Calculated properties

* Ta(CH3O)5* on Al-terminated Al3Ta(110) precovered by CH3* at 7.5 nm⁻², slab cell with a surface area of 1.86 nm²: rev-vdW-DF2 longest Ta-O bond length within the adsorbate 1.95 Å, longest C-O bond length within the adsorbate 1.42 Å